Simulation summary

Ag1 Cr1 F4 (Pmna, #53) / r2SCAN+U / net spin moment 0.00 μB per atom
Mn2 N1 (P$\bar{3}$1m, #162) / r2SCAN / cell volume per atom 11.1 Å^3/atom
Ba1 In11 Mg1 (C2/m, #12) / r2SCAN / Drude plasma frequency 5.32 eV / rms Fermi velocity ⟨v_F²⟩^(1/2) 8.54 ×10⁵ m/s / ρ$_{0λ}$ product 15.7 ×10⁻¹⁶ Ω m² / lowest plasma frequency ω$_p$ 5.20 eV / ω$_p$,max 5.56 eV / best-axis ρλ 14.7 ×10⁻¹⁶ Ω m²
Ag4 Sc1 (I4/mmm, #139) / r2SCAN / formation energy from the elements -0.14 eV per atom
In1 N1 Sc4 Sn1 (Cmcm, #63) / r2SCAN / V$_{zz}$ at the In nucleus -2.13 ×10²¹ V/m² / In quadrupolar asymmetry parameter η$_Q$ 0.01 / absolute value of eQV_zz/h at the indium nucleus 39.8 MHz / maximum indium nuclear quadrupole resonance (NQR) frequency 6.64 MHz / V$_{zz}$ at the Sn nucleus -4.00 ×10²¹ V/m² / Sn quadrupolar asymmetry parameter η$_Q$ 0.02
Bi1 Sr4 Te3 (Pm$\bar{3}$m, #221) / r2SCAN+rVV10 / ε′(633 nm) 4.3 / Im(ε) at 633 nm 0.55
Cs2 O12 Pa1 U3 (R$\bar{3}$m, #166) / HSE06 / computed E$_g$^dir 1.83 eV
Au6 Mg5 Sn1 (Cmmm, #65) / r2SCAN / Fermi-level DOS projected onto Au 5d orbitals (per eV per Au atom) 0.050 / Fermi-level DOS projected onto Sn 5s orbitals (per eV per Sn atom) 0.088 / Fermi-level DOS projected onto Sn 5p orbitals (per eV per Sn atom) 0.39
Hf1 Se4 Te1 (C2/m, #12) / r2SCAN+rVV10 / cell volume per atom 26.7 Å^3/atom
Al2 Ca2 Zn1 (C2/m, #12) / r2SCAN / modulus of rigidity (G) 28.0 GPa / E-modulus 69.9 GPa / Poisson's ratio 0.25 / density 2.75 g cm⁻³ / B 46.1 GPa / universal anisotropy factor A$_U$ 0.15
Al2 Ir1 Ni2 Pt1 Zr2 (P$\bar{4}$m2, #115) / r2SCAN / cell volume per atom 15.4 Å^3/atom
Cu3 Ni4 Rh1 (P2/c, #13) / r2SCAN / DOS at E$_F$ 0.84 per eV per atom